[DD-PBE0] oxygen vacancy (V_O) in amorphous indium tungsten zinc oxide with In:W:Zn = 3:1:2 (remark: a learned potential made the glass; leaves out levels buried in the valence band; some of its traps are shallow in r2SCAN, and may ionise in a larger cell): σ(occupied KS defect level) over sites, q = 0 = 0.54 eV
[DFT-HSE06] N≡Ge3 in place of •Ge≡Ge3 near the (001) Ge/GeO2 interface, distance from interface 2 into the Ge: 1.5 Å (remark: one site in one model; this method missed its lab check): Fermi contact coupling of 73Ge at the atom carrying the most spin, charge state -1 = -207.0 MHz
[PBEsol (partly with r2SCAN force constants) + T-matrix] wurtzite aluminum nitride, arsenic interstitial, neutral charge state with 1 unpaired electron (remark: not checked against measurements; leaves out scattering by the defect's spin or reorientation): lowest resonance frequency in phonon scattering from the phase shifts, including broad resonances = 3.1 THz
[ωB97M-V/SMD//B3LYP-D4 with no outer waters] neutral complex [Hg(C2H3O2)2(H2O)2] in water, distorted seesaw, singlet, ligand bound by 2 carboxyl O; ligand, in any protonation state: acetate: highest occupied MO energy = -10.346 eV, LUMO energy level (E_LUMO, potentially a diffuse state) = 0.258 eV, continuum solvation free energy ΔG_solv = -90.3 kJ mol⁻¹, total dipole moment = 4.77 D
[PBE0-D3(BJ)] the gas-phase reaction ZrCpCl3 → ZrCpCl2 + Cl (remark: not checked against measurements): ΔS of reaction at T = 298 K and p = 1 bar = 136 J/(mol K)
[RPBE on r2SCAN geometries] Ti2N in P42/mnm, Na on Ti's site, rich limits set by the pure elements or spontaneous vacancies, ignoring other compounds (remark: not checked against measurements): solution energy of Na under Ti-rich conditions, relative to bulk Na = 3.66 eV, solution energy of Na under N-rich conditions, relative to bulk Na = 1.88 eV
[DD-RSH-CAM] Ge4Se3S in P-1, rhodium-for-germanium substitution, at the 2i position of the ordered alloy, a site surrounded by 1 S and 2 Se atoms at 2.53 Å on average (remark: a charge may not be stable): lower limit of the stable charge states = -3 e
[optB88-vdW//rev-vdW-DF2] Al(CH3)F(ads) → Al(CH3)(ads) + F(ads) on the Rh(100) surface (remark: the same calculation in rev-vdW-DF2 missed its lab check): ETS − EIS, with the adsorbed reactant as initial state = 0.95 eV